Calculations on an F atom (bonded to Si; one of 2 alike) of intact adsorbed SiF2 on β-Si3N4(0001) slab terminated by 6.0 NH2 and 6.0 NH per square nanometer of surface (coverage = 0.67/nm2) with PBEsol ΔSCF on r2SCAN+rVV10 geometries (remark: its lab check passed, but had no case like this; at best metastable, as a reacted form is lower) yield a core-level F 1s binding energy (from the vacuum level of the adsorbate-free surface, calibrated to one measured line) of 689.27 eV. With harmonic transition-state theory on rev-vdW-DF2, we obtain for the dissociation of adsorbed CH3NHCHCH2 into adsorbed CH3NHCCH2 and H on Rh(111) (remark: this method missed its lab check on barriers) a log10 of the forward rate constant in s⁻¹ (200 °C) of 8.1, a log10 of the forward rate constant in s⁻¹ (300 °C) of 8.9, a log10 of the forward rate constant in s⁻¹ (400 °C) of 9.5, a log10 of the backward rate constant in s⁻¹ (300 °C, per site at unit coverages) of 7.8 and a log10 of the reaction probability per collision from the gas (300 °C) of 0.0. With LAK on r2SCAN geometries, we obtain for a Zn atom (bonded to 3 O; to 4 O without the defect; 1.66 Å from the defect) at an O vacancy (charge 0; the missing O was bonded to 4 Zn; nearest metals Zn at 1.6 Å, Zn at 1.7 Å, Zn at 1.8 Å, Zn at 1.9 Å and Zn at 2.7 Å) in a-In–Ga–Zn–O with cation ratio In:Ga:Zn = 1:3:6 (remark: such values missed their lab check; a learned potential made the glass) a quadrupole coupling C_Q of ⁶⁷Zn of -19.8 MHz. Calculations on the 13 O atoms (those within 4 Å of the defect) at an O vacancy holding one H (charge -1; as H on metal; the missing O was bonded to 1 In, 1 Ga and 2 Zn; nearest metals Ga at 1.7 Å, Zn at 2.0 Å, Zn at 2.4 Å, In at 3.1 Å and Ga at 3.2 Å) in a-InGaZnO4 with r2SCAN meta-GGA (remark: not checked against measurements; a learned potential made the glass; it may ionize in a larger cell; metals trap two of the electrons, and in HSE06 such forms are almost never as stable as charge +1; without the cell's charged background, about 0.2 eV higher per unit of positive charge) yield a mean initial-state O 1s binding-energy shift (relative to the same atoms without the defect) of -0.08 eV. With rev-vdW-DF2 on r2SCAN+rVV10 geometries, we obtain for Hf single atom on free-standing 1H-phase MoS2 monolayer with one Nb dopant occupying one Mo site (remark: the same calculation in r2SCAN+rVV10 missed its lab check) an energy relative to the free atom (at the transition state for passing through) of -1.39 eV and an energy relative to an adatom on the pristine sheet (at the transition state for passing through) of 1.23 eV. With transition-state theory on ωB97M-V//r2SCAN+rVV10, we obtain for the reaction [C4H10O3P]* + Ru(tmm)(CO)3 → [C4H10O3P]Ru(tmm)(CO)2* + CO (Ru(tmm)(CO)3 = tricarbonyl(trimethylenemethane)ruthenium) at a full inhibitor layer of butylphosphonic acid (bound by BuPO3H2 + OH* → PC4H10O3* + H2O; 3.4 per nm²) on a-SiO2 (4.1 OH/nm²) (10 Pa gas pressure, 1.45 nm² cell) (remark: not checked against measurements; an unconfirmed saddle; one patch of a glass that a learned potential made; the slab has a lower form; with estimated vibrations) a log10 of the net rate per site in s⁻¹, ignoring competing reactions (150 °C) of -13.4, a log10 of the net rate per site in s⁻¹, ignoring competing reactions (250 °C) of -11.2 and a log10 of the net rate per site in s⁻¹, ignoring competing reactions (350 °C) of -9.6. Calculations on the C-doped coincidence interface between Ru(0001) and Ti(0001) (most favourable solute site, one atom per 1.01 nm² of interface, 16:13 surface-cell matching, twisted by 13.9°, Ti lattice strained 2.2% and 2.2%) with r2SCAN meta-GGA (remark: an idealized interface, with no sites tried inside the Ti; a lower, rearranged form isn't counted) yield a shortest C-Ru distance from the solute of 2.04 Å, a shortest C-Ti distance from the solute of 2.17 Å and a Voronoi volume of the C solute of 10.1 Å³. Calculations on the formation of the CF2ClCFCl⁺/F⁻ ion pair in electron collisions with free CF2ClCF2Cl molecules (parent molecule: 1,2-dichlorotetrafluoroethane) with ωB97M-V//ωB97X-D3(BJ) (remark: not checked against measurements) yield a thermochemical threshold energy at 0 K of 10.24 eV. Calculations on the W-Cl complex formed by replacing two Cu atoms with one W and one Cl in Cu (copper) in #225 (supercell size: 108 sites) with PBEsol on rescaled r2SCAN geometries (remark: the same calculation in r2SCAN missed its lab check on indium's pairs in Cu and Ag) yield a binding energy (of the most stable configuration found, positive if they attract) of 0.101 eV. Calculations on the solution-phase exchange [TaF5(OH)]⁻ + HF ⇄ [TaF6]⁻ + H2O (solvent: water) with ωB97M-V/SMD//B3LYP-D4 with 12 explicit outer waters (remark: not checked against measurements, and ωB97M-V/SMD's mean absolute error on binding constants is 1.8 log units) yield a log10 of the equilibrium constant at 25 °C of 1.2 and a standard Gibbs energy of reaction at 25 °C of -6.9 kJ/mol. With optB88-vdW//rev-vdW-DF2, we obtain for SiH2Cl2 adsorbed on Co/Si-terminated CoSi(100) (remark: the same calculation in rev-vdW-DF2 missed its lab check; some starts fell apart, so it may be short-lived) an adsorption energy (negative if bound) of -1.60 eV and a formation energy (against HCl(g), SiH4(g) and H2(g)) of -3.25 eV. With r2SCAN+rVV10, we obtain for the reaction Mo(CO)6 → Mo(CO)5* + CO at a full inhibitor layer of (dimethylamino)dimethyl(octyl)silane (bound by SiMe2(nOct)(NMe2) + H* → SiC10H23* + C2H7N; 2.7 per nm²), less one molecule per cell, on a-Al2O3 (7.2 OH/nm²) (simulation cell cross-section 1.11 nm²) (remark: not checked against measurements; an unconfirmed saddle; one patch of a glass that a learned potential made; the slab has a lower form) a transition-state energy (relative to the separated reactants) of 1.06 eV and an activation barrier (from the adsorbed state) of 1.63 eV. With LAK on r2SCAN geometries, we obtain for an O atom (neighbours Zn at 1.90 Å (which has 3 O), Zn at 1.97 Å (4 O), Zn at 1.98 Å (4 O), Zn at 2.25 Å (5 O); 2.46 Å from the defect) at interstitial H (charge 0; as H on metal; nearest metals Zn at 1.7 Å, In at 2.0 Å, Zn at 2.7 Å, In at 2.8 Å and Zn at 3.2 Å) in a-In–Ga–Zn–O with cation ratio In:Ga:Zn = 1:1:4 (remark: a learned potential made the glass; the structure isn't a minimum in HSE06; this form is never the stable one in HSE06) an isotropic ¹⁷O hyperfine coupling of -23.5 MHz, a principal ¹⁷O hyperfine value (smallest in size) of -4.1 MHz, a principal ¹⁷O hyperfine value (middle in size) of -4.2 MHz and a principal ¹⁷O hyperfine value (largest in size) of -62.0 MHz. Calculations on CrBa3N3 in #176 (r2SCAN-relaxed structure) with DFT (PBEsol) (remark: the structure isn't fully relaxed) yield a ballistic conductance per area (across the (0001) plane) of 0.129 ×10¹⁵ S/m², a ballistic conductance per area (across the (10-10) plane) of 0.0169 ×10¹⁵ S/m², a ballistic conductance per area (across the (11-20) plane) of 0.0168 ×10¹⁵ S/m² and a ballistic conductance per area (across the (10-11) plane) of 0.103 ×10¹⁵ S/m². Calculations on the reaction N2* → 2 N* on Si-terminated NiSi2(111) with r2SCAN+rVV10//rev-vdW-DF2 (remark: the same calculation in rev-vdW-DF2 missed its lab check; the surface itself rearranges; a much lower path may exist) yield an activation barrier from the adsorbed reactant of 3.17 eV and an energy of the transition state relative to the gas-phase reactant of 3.08 eV. With ωB97M-V/C-PCM//B3LYP-D4, we obtain for the cleavage of the Si-N bond in Si(OH)3-N(SiH3)2 (Si3N4 cluster model) by aqueous HF in the presence of H3PO4 (associative reaction path, 1 M etchant as a preformed complex, 3 added explicit waters) (remark: this method missed its lab check; the change with temperature is unreliable; ωB97M-V's Si-N barriers are far below those from measured etch rates) a log10 of the Eyring rate per bond in s⁻¹ (80 °C, 1 mol/L of preassociated etchant) of 1.7 and a log10 of the Eyring rate per bond in s⁻¹ (160 °C, 1 mol/L of preassociated etchant) of 1.6.